Simulation summary

## non-crystalline InGaZnO₄ formed by cooling at 3 kelvin per picosecond, O atom (bonded to 2 In and 1 Ga; to 2 In, 1 Ga and 1 Zn without the defect; 3.49 Å from the defect) at interstitial H (charge -1; as a hydroxyl; nearest metals Ga at 2.6 Å, Ga at 2.6 Å, Zn at 3.1 Å, Zn at 3.1 Å and Zn at 3.2 Å)
LAK on r²SCAN geometries results
remark: such values missed their lab check; a learned potential made the glass; metals trap two of the electrons, and in HSE06 such forms are almost never as stable as charge +1; includes a lasting rearrangement of the glass
nuclear quadrupole coupling constant C_Q of ¹⁷O: 2.30 MHz